RbKNaAs (P-3m1) by r2SCAN+rVV10 => average partial charge on rubidium by Bader partitioning 0.67 e, average partial charge on potassium by Bader partitioning 0.70 e, average partial charge on sodium by Bader partitioning 0.75 e, average partial charge on arsenic by Bader partitioning -2.11 e
Mg4Ag3Ga2 (No. 12) by r2SCAN => average partial charge on magnesium by Bader partitioning 1.54 e, average partial charge on silver by Bader partitioning -1.23 e, average partial charge on gallium by Bader partitioning -1.24 e
Sc2Rh3Sn (No. 164) by r2SCAN => average partial charge on scandium by Bader partitioning 1.59 e, average partial charge on rhodium by Bader partitioning -1.18 e, average partial charge on tin by Bader partitioning 0.36 e
TiCrMn (No. 38) by r2SCAN => average partial charge on titanium by Bader partitioning 1.24 e, average partial charge on chromium by Bader partitioning -0.50 e, average partial charge on manganese by Bader partitioning -0.73 e
Y5Zn2In (No. 140) by r2SCAN => average partial charge on yttrium by Bader partitioning 1.33 e, average partial charge on zinc by Bader partitioning -2.02 e, average partial charge on indium by Bader partitioning -2.51 e
Sr10Mg2Fe3Mo5O30 (No. 2) by r2SCAN+U => average partial charge on strontium by Bader partitioning 1.64 e, average partial charge on magnesium by Bader partitioning 1.76 e, average partial charge on iron by Bader partitioning 1.93 e, average partial charge on molybdenum by Bader partitioning 2.74 e, average partial charge on oxygen by Bader partitioning -1.31 e
LiIr (No. 187) by r2SCAN => average partial charge on lithium by Bader partitioning 0.85 e, average partial charge on iridium by Bader partitioning -0.85 e
La4SnAsS2 (P2/m) by r2SCAN+rVV10 => average partial charge on lanthanum by Bader partitioning 1.60 e, average partial charge on tin by Bader partitioning -1.70 e, average partial charge on arsenic by Bader partitioning -1.74 e, average partial charge on sulfur by Bader partitioning -1.47 e
Li3UN3 (No. 221) by r2SCAN => average partial charge on lithium by Bader partitioning 0.88 e, average partial charge on uranium by Bader partitioning 2.51 e, average partial charge on nitrogen by Bader partitioning -1.71 e
Mn2FeZnC (P4/mmm) by r2SCAN => average partial charge on manganese by Bader partitioning 0.74 e, average partial charge on iron by Bader partitioning 0.41 e, average partial charge on zinc by Bader partitioning -0.25 e, average partial charge on carbon by Bader partitioning -1.64 e
MnFe2Co (No. 139) by r2SCAN => average partial charge on manganese by Bader partitioning 0.43 e, average partial charge on iron by Bader partitioning -0.01 e, average partial charge on cobalt by Bader partitioning -0.41 e
Li2UPuN4 (I-4m2) by r2SCAN => average partial charge on lithium by Bader partitioning 0.88 e, average partial charge on uranium by Bader partitioning 2.51 e, average partial charge on plutonium by Bader partitioning 2.09 e, average partial charge on nitrogen by Bader partitioning -1.59 e